Calculated properties

Calculations on LaCrO3(100) (Pnma) deposited on LaRhO3(100) (Pnma) with r²SCAN+rVV10 with HSE06 band edges yield a ΔEv (LaCrO3 relative to LaRhO3) of -0.486 eV and a ΔEc (LaCrO3 relative to LaRhO3) of 1.77 eV.

Calculations on ZnCl2(100) (Pna21) deposited on BaS(100) (Fm-3m) with r²SCAN+rVV10 with HSE06 band edges yield a ΔEv (ZnCl2 relative to BaS) of -2.33 eV and a ΔEc (ZnCl2 relative to BaS) of 0.168 eV.

Calculations on P4/nmm WO3(001) on Fd-3m Y2Ti2O7(100) with r²SCAN+rVV10 with HSE06 band edges yield a ΔEv (WO3 relative to Y2Ti2O7) of -1.19 eV and a ΔEc (WO3 relative to Y2Ti2O7) of -4.02 eV.

Calculations on CsH(100) (Fm-3m) deposited on BiGaO3(100) (Pcca) with r²SCAN+rVV10 with HSE06 band edges yield a ΔEv (CsH relative to BiGaO3) of 1.32 eV and a ΔEc (CsH relative to BiGaO3) of 1.60 eV.

Calculations on GaSb(110) (F-43m) deposited on PbTe(100) (Fm-3m) with r²SCAN+rVV10 with HSE06 band edges yield a ΔEv (GaSb relative to PbTe) of 0.708 eV and a ΔEc (GaSb relative to PbTe) of 0.937 eV.

With r²SCAN+rVV10 with HSE06 band edges, we obtain for MgTe(10-10) (P63mc) deposited on Mg2Ge(111) (Fm-3m) a ΔEv (MgTe relative to Mg2Ge) of -1.76 eV and a ΔEc (MgTe relative to Mg2Ge) of 0.932 eV.

Calculations on Pnma LaLuO3(001) on I4/m Ba2CaWO6(112) with r²SCAN+rVV10 with HSE06 band edges yield a ΔEv (LaLuO3 relative to Ba2CaWO6) of 0.607 eV and a ΔEc (LaLuO3 relative to Ba2CaWO6) of 2.92 eV.

With r²SCAN+rVV10 with HSE06 band edges, we obtain for GaN(11-20) (P63mc) deposited on HfS3(001) (P21/m) a ΔEv (GaN relative to HfS3) of 0.605 eV and a ΔEc (GaN relative to HfS3) of 1.87 eV.

Calculations on BaTiO3(010) (Amm2) deposited on TaBO4(100) (I41/amd) with r²SCAN+rVV10 with HSE06 band edges yield a ΔEv (BaTiO3 relative to TaBO4) of -0.507 eV and a ΔEc (BaTiO3 relative to TaBO4) of -2.29 eV.

Calculations on Ca4Sb2O(001) (I4/mmm) deposited on Ca4As2O(001) (I4/mmm) with r²SCAN+rVV10 with HSE06 band edges yield a ΔEv (Ca4Sb2O relative to Ca4As2O) of 0.710 eV and a ΔEc (Ca4Sb2O relative to Ca4As2O) of 0.215 eV.

With r²SCAN+rVV10 with HSE06 band edges, we obtain for BaZrO3(110) (Pm-3m) deposited on InGaAs2(100) (P-4m2) [zincblende (110)] a ΔEv (BaZrO3 relative to InGaAs2) of -3.36 eV and a ΔEc (BaZrO3 relative to InGaAs2) of 0.760 eV.

With r²SCAN+rVV10 with HSE06 band edges, we obtain for P-3m1 MgCl2(0001) on P-4m2 AlGaAs2(100) [zincblende (110)] a ΔEv (MgCl2 relative to AlGaAs2) of -3.60 eV and a ΔEc (MgCl2 relative to AlGaAs2) of 1.65 eV.

Calculations on Fm-3m LiI(100) on F-43m ScAuSn(100) with r²SCAN+rVV10 with HSE06 band edges yield a ΔEv (LiI relative to ScAuSn) of -2.97 eV and a ΔEc (LiI relative to ScAuSn) of 1.84 eV.

Calculations on LiF(100) (Fm-3m) deposited on LaCuOS(001) (P4/nmm) with r²SCAN+rVV10 with HSE06 band edges yield a ΔEv (LiF relative to LaCuOS) of -5.34 eV and a ΔEc (LiF relative to LaCuOS) of 3.65 eV.

Calculations on Pnma LaInO3(110) on Pnma GdScO3(110), fit 4 with r²SCAN+rVV10 with HSE06 band edges (remark: 4f levels left out) yield a ΔEv (LaInO3 relative to GdScO3) of 0.168 eV and a ΔEc (LaInO3 relative to GdScO3) of -1.77 eV.

Calculations on KF(100) (Fm-3m) deposited on CuCrO2(1-102) (R-3m) with r²SCAN+rVV10 with HSE06 band edges yield a ΔEv (KF relative to CuCrO2) of -4.40 eV and a ΔEc (KF relative to CuCrO2) of 0.740 eV.

With r²SCAN+rVV10 with HSE06 band edges, we obtain for MgWO4(010) (P2/c) deposited on MgNb2O6(010) (Pbcn) a ΔEv (MgWO4 relative to MgNb2O6) of -0.406 eV and a ΔEc (MgWO4 relative to MgNb2O6) of -0.775 eV.

With r²SCAN+rVV10 with HSE06 band edges, we obtain for SrS(100) (Fm-3m) deposited on Mg2NF(001) (I41/amd), fit 2 a ΔEv (SrS relative to Mg2NF) of -0.557 eV and a ΔEc (SrS relative to Mg2NF) of -0.814 eV.

Calculations on RbBr(100) (Fm-3m) deposited on IrF3(10-14) (R-3c), fit 2 with r²SCAN+rVV10 with HSE06 band edges yield a ΔEv (RbBr relative to IrF3) of -1.87 eV and a ΔEc (RbBr relative to IrF3) of 0.258 eV.

With r²SCAN+rVV10 with HSE06 band edges, we obtain for SnSe(100) (Pnma) deposited on PbTe(111) (Fm-3m) a ΔEv (SnSe relative to PbTe) of -0.569 eV and a ΔEc (SnSe relative to PbTe) of 0.0281 eV.

Calculations on AgBr(111) (Fm-3m) deposited on Sr2PdO3(001) (Immm) with r²SCAN+rVV10 with HSE06 band edges yield a ΔEv (AgBr relative to Sr2PdO3) of -0.872 eV and a ΔEc (AgBr relative to Sr2PdO3) of -0.958 eV.

Calculations on Bi2Al4O9(100) (Pbam) deposited on Si(100) (Fd-3m), fit 4 with r²SCAN+rVV10 with HSE06 band edges yield a ΔEv (Bi2Al4O9 relative to Si) of -1.82 eV and a ΔEc (Bi2Al4O9 relative to Si) of 0.927 eV.

Calculations on ZnSe(110) (F-43m) deposited on ZnIn2Se4(100) (I-4) with r²SCAN+rVV10 with HSE06 band edges yield a ΔEv (ZnSe relative to ZnIn2Se4) of 0.0901 eV and a ΔEc (ZnSe relative to ZnIn2Se4) of 0.615 eV.

With r²SCAN+rVV10 with HSE06 band edges, we obtain for GaF3(10-14) (R-3c) deposited on ZnAl2S4(110) (Fd-3m) a ΔEv (GaF3 relative to ZnAl2S4) of -4.86 eV and a ΔEc (GaF3 relative to ZnAl2S4) of -0.513 eV.

With r²SCAN+rVV10 with HSE06 band edges, we obtain for F-43m BeTe(110) on F-43m CdTe(110) a ΔEv (BeTe relative to CdTe) of 0.186 eV and a ΔEc (BeTe relative to CdTe) of 1.28 eV.

With r²SCAN+rVV10 with HSE06 band edges, we obtain for GaSe(0001) (P-6m2) deposited on ZnS(0001)A (P63mc) [4H polytype] a ΔEv (GaSe relative to ZnS) of 1.48 eV and a ΔEc (GaSe relative to ZnS) of -0.181 eV.

With r²SCAN+rVV10 with HSE06 band edges, we obtain for Sr3SiO5(101) (P4/ncc) deposited on Cs2O(0001) (R-3m) a ΔEv (Sr3SiO5 relative to Cs2O) of -0.725 eV and a ΔEc (Sr3SiO5 relative to Cs2O) of 2.62 eV.

With r²SCAN+rVV10 with HSE06 band edges, we obtain for SnO2(101) (P42/mnm) deposited on MoSe2(0001) (P63/mmc) a ΔEv (SnO2 relative to MoSe2) of -2.42 eV and a ΔEc (SnO2 relative to MoSe2) of -0.969 eV.

When the interface of SrTiO3 with LaAlO3 is measured, the valence band offset is 0.35 eV (SrTiO3's edge is the higher, LaAlO3 film grown by molecular beam epitaxy on SrTiO3, core-level photoemission). With r²SCAN+rVV10 with HSE06 band edges, we obtain for Pm-3m SrTiO3(110) on Pm-3m LaAlO3(110) a ΔEv (SrTiO3 relative to LaAlO3) of 0.0297 eV and a ΔEc (SrTiO3 relative to LaAlO3) of -1.50 eV.

Calculations on InSb(111)A (F-43m) deposited on Te2O5(100) (P21) with r²SCAN+rVV10 with HSE06 band edges yield a ΔEv (InSb relative to Te2O5) of 1.84 eV and a ΔEc (InSb relative to Te2O5) of -1.41 eV.

Calculations on SiO2(100) (P41212) deposited on InP(110) (F-43m) with r²SCAN+rVV10 with HSE06 band edges yield a ΔEv (SiO2 relative to InP) of -2.99 eV and a ΔEc (SiO2 relative to InP) of 3.18 eV.

Calculations on Fm-3m KCl(100) on Cmcm BaZnOS(010) with r²SCAN+rVV10 with HSE06 band edges yield a ΔEv (KCl relative to BaZnOS) of -2.34 eV and a ΔEc (KCl relative to BaZnOS) of 0.878 eV.